Cd4GeO8Sn (space group C2/m), +1% biaxial strain in the (010) plane | r2SCAN+D3(BJ) | V/N: 13.3 A^3/atom
YPd2ZnGa2 (space group P-3m1) | WC | calculated band gap: 0.00 eV
MoNbSeTe3 (space group P3m1), -3% biaxial strain in the (0001) plane | N12-SX | maximum local spin moment: 0.312 Bohr magnetons
MnTiF6 (manganese hexafluorotitanate) (space group Fm-3m) | r2SCAN+SOC | net magnetization: 0.62 μB per atom
Gd3YIr6Ga2 (space group R3m) | SevenNet-l3i5 (machine-learned potential) | arithmetic mean of the Voigt and Reuss shear moduli: 41.96 GPa | E_VRH: 116.1 GPa | largest normal-mode wavenumber at the simulation cell's Brillouin-zone center: 227.7 cm-1 | excess enthalpy over a mechanical mixture of R-3m Y2Ir3Ga and R-3m Gd2Ir3Ga: 0.352 meV atom⁻¹ | ν_VRH: 0.383 | aggregate compressional wave velocity VP: 3.978 km/s
Cd2MgS5Zn2 (space group Imm2), -0.5% biaxial strain in the (001) plane | PBEsol | V/N: 21.9 A^3/atom
K2Mg2PAs (space group P4mm) | PBEsol (remark: without LO-TO splitting) | top zone-centre optical mode: 321 cm-1
ScAlSi (space group Cmcm) | r2SCAN | electron-phonon coupling parameter: 0.273 | electron MFP at 300 K: 12.73 nm
Cl2K5N (space group R-3m) | r2SCAN | density: 1.908 g/cc | mean nearest-neighbor separation: 2.955 Å | lattice parameter a: 4.940 Å | c-axis lattice parameter: 34.63 Å | mean first-shell distance at the K site: 3.068 Å
CsKNaLuF6 (space group I-4) | PBEsol | direction-averaged optical dielectric constant: 2.223 | static refractive index n(0) averaged over directions: 1.491 | signed birefringence (nε − nω): 0.004
HfMoNi6 (space group P-6m2) | PBEsol | C33: 395.1 GPa | C44: 71.21 GPa | ν_VRH: 0.321 | aggregate compressional wave velocity VP: 5.687 km/s | polycrystalline shear wave velocity: 2.920 km/s | ΘD (elastic): 426.1 K
ZrSn2S3Se3 (space group P3m1), +1% biaxial strain in the (0001) plane | HSE06+D3(BJ) | calculated Eg (direct): 1.595 eV | E_strained − E_unstrained: 2.229 meV atom⁻¹ | average in-plane stress (tensile positive): 1.523 GPa
CuTiZn (space group P4mm) | PET-OMat-S (machine-learned potential) | K0: 104 GPa
MnIr2 (space group Cmmm), +1.2% uniaxial strain along [010] | r2SCAN+rVV10 | V/N: 13.8 A^3/atom
Cs3Pd2RbSe2Te2 (space group P1) | PBEsol | K0: 25 GPa
MgPbSb4Si2 (space group I-4), on the lattice of MgCdSi2Sb4 | HSE06 | calculated band gap: 0.00 eV
Br3Cl3GeRbSc (space group P1) | r2SCAN+D3(BJ) | formation energy from the elements: -1.83 eV per atom
orthorhombic calcium chloride (space group Pnnm) | r2SCAN | formation energy from the elements: -2.72 eV per atom; vs experiment: formation enthalpy = -190 kcal/mol
Br2PdTe (space group P21/m) | rVV10 | V/N: 27.0 A^3/atom
AgLu2Pd (space group P4/mmm), +1.5% uniaxial strain along [110] | PBEsol | wavenumber of the lowest-lying optical phonon at the Brillouin zone centre (negative if imaginary): 66.05 cm-1
NNb3 (space group P-6m2) | r2SCAN | V/N: 14.9 A^3/atom
C3GeMoTi (space group P3m1), +0.8% biaxial strain in the (0001) plane | r2SCAN | wavenumber of the lowest-lying optical phonon at the Brillouin zone centre (negative if imaginary): 65.09 cm-1
L12 Pd3Sn (space group Pm-3m), +1% biaxial strain in the (110) plane | rSCAN | E_strained − E_unstrained: 2.563 meV atom⁻¹ | average in-plane stress (tensile positive): 2.515 GPa
AgInSn2 (space group P4/mmm) | r2SCAN+SOC | formation energy from the elements: 0.13 eV per atom